Calculated properties

Crystal & Case & Method & Remark & Result \\
\hline
amorphous Si3N4 with 4.3 NH2 and 4.3 NH per 100 Å² of surface & reaction N-H* + Hf(NMe2)4 → N-Hf(NMe2)3* + HNMe2 (Hf(NMe2)4 = tetrakis(dimethylamido)hafnium) at a full inhibitor layer of trichloro(propyl)silane (bound by Si(nPr)Cl3 + H* → SiC3H7Cl2* + HCl; 2.6 per nm²), less one molecule per cell,, 1.16 nm² cell & r2SCAN+rVV10 & one patch of a glass that a learned potential made; the slab has a lower form & shorter reacting H–N bond distance at the saddle point 1.10 Å; longer of the two H-N distances involved in the reaction at the transition state 1.57 Å; shorter reacting Hf–N bond distance at the saddle point 2.22 Å; longer of the two Hf-N distances involved in the reaction at the transition state 3.00 Å \\
amorphous SiO2 surface with an OH density of 4.1 nm⁻² & reaction O-H* + Hf(NMe2)4 → O-Hf(NMe2)3* + HNMe2 (Hf(NMe2)4 = tetrakis(dimethylamido)hafnium) at a full inhibitor layer of trimethoxy(phenyl)silane (bound by SiPh(OMe)3 + H* → SiC8H11O2* + CH4O; 2.1 per nm²), less one molecule per cell,, 1.45 nm² cell & r2SCAN+rVV10 & an unconfirmed saddle; one patch of a glass that a learned potential made; the reference layer relaxed to a lower form; the slab has a lower form & interatomic distance between the reacting hydrogen and nitrogen atoms at the transition state 2.07 Å; interatomic distance between the reacting hafnium and oxygen atoms at the transition state 2.76 Å; interatomic distance between the reacting oxygen and hydrogen atoms at the transition state 0.99 Å; interatomic distance between the reacting hafnium and nitrogen atoms at the transition state 2.08 Å \\